SiO₂(101) (α-cristobalite, 4.9 NH₂/nm²), band of the Hf-N stretch of N bonded to two C and Hf (mixed with the rock of CH3 bonded to C; rock of CH3 bonded to N; 2 modes per cell) at the reacting site after the step N-H* + Hf(NEtMe)4 → N-Hf(NEtMe)3* + HNEtMe, 1.6 nm² cell | rev-vdW-DF2 (remark: one of several forms of this termination; the product may have lower forms) | mean length of the stretching bonds: 2.073 Å
otherwise H-covered Si(110), band of the Si-H stretch of SiH bonded to three Si (one mode per cell) at the reacting site before the step SiH2Cl2(g) → SiHCl2* + H* (at two bonded surface atoms (bare Ge and bare Ge)), 1.3 nm² cell | rev-vdW-DF2 | mean length of the stretching bonds: 1.509 Å
bare (0001) facet of β-phase Si₃N₄, band of the symmetric Si-N stretch of N bonded to Hf and two Si (mixed with the skeletal bend at Si bonded to Cl, Hf and three N; one mode per cell) at the reacting site after the step HfCl4 → HfCl3* + Cl*, 1.5 nm² cell | rev-vdW-DF2 (remark: the product may have lower forms) | mean length of the stretching bonds: 1.738 Å